DFT results

According to r2SCAN, FeBi2O6 (P-1) has a bulk modulus of 50 GPa.
At the r²SCAN+rVV10 level, PdHf2 (I4/mmm) shows a bulk modulus of 148 GPa.
According to r²SCAN+U, SrCa3O4 (C2/m) has a bulk modulus of 109 GPa.
According to r2SCAN, Al3Fe4 (I4/mmm) has a bulk modulus of 141 GPa.
At the r2SCAN level, SrVO6P (P21/c) shows a bulk modulus of 84 GPa.
According to r2SCAN, Mg2GaPN4 (Pc) has a bulk modulus of 172 GPa.
At the r2SCAN level, Ag2Ca3Li5 (P4/mbm) shows a bulk modulus of 24 GPa.
At the PBEsol level, PtHfGe (Pnma) shows a bulk modulus of 194 GPa.